First-principles data

Calculations on AgTiO₂F perovskite with r2SCAN yield a density of 5.98 g cm⁻³, an energy above the lowest-energy combination of other phases of 96 meV per atom and a cohesive energy of 5.20 eV atom⁻¹.
With r2SCAN, we obtain for divanadium hydride (C2/m, No. 12) a density of 6.00 g cm⁻³, an energy above the lowest-energy combination of other phases of 9 meV per atom, a cohesive energy of 4.07 eV atom⁻¹ and a DOS at EF of 0.71 per eV per atom.
With r2SCAN, we obtain for Na₃La₂YGe₃ (Amm2, No. 38) a density of 4.71 g cm⁻³, a cohesive energy of 3.54 eV atom⁻¹ and a DOS at EF of 0.06 per eV per atom.
Calculations on NiSnF₆ (R3̄, No. 148) with PBE yield a density of 4.31 g cm⁻³, an energy above the lowest-energy combination of other phases of -64 meV per atom and a cohesive energy of 4.04 eV atom⁻¹.
Calculations on Sr2VWO6 (I4/m) with r2SCAN yield a density of 6.84 g cm⁻³, an energy above the lowest-energy combination of other phases of -25 meV per atom, a cohesive energy of 6.25 eV atom⁻¹ and a DOS at EF of 0.07 per eV per atom.
Calculations on NiNbSe₂ (P6₃/mmc, No. 194) with PBE yield a density of 7.54 g cm⁻³, an energy above the lowest-energy combination of other phases of 165 meV per atom, a cohesive energy of 4.75 eV atom⁻¹ and a DOS at EF of 0.39 per eV per atom.
Calculations on CeCr₃Re₄O₁₂ (Im3̄, No. 204) with r²SCAN+U yield a density of 9.15 g cm⁻³ and a DOS at EF of 0.159 per eV per atom.
Calculations on CuS (Fm-3m) with PBE yield a density of 5.43 g cm⁻³, an energy above the lowest-energy combination of other phases of 126 meV per atom, a cohesive energy of 3.37 eV atom⁻¹ and a DOS at EF of 0.54 per eV per atom. Experiment gives CuS (P63/mmc) a cohesive energy of 670.2 kJ/mol (298.15 K, atomisation enthalpy at 298 K). Experiment gives CuS (covellite, P63/mmc) a density of 4.68 g/cm³ (specific gravity).